Computed values

an optimally tuned hybrid with spin-orbit coupling predicts that orthorhombic Nb2CaO4 (No. 57) has a calculated band gap of 2.0 eV.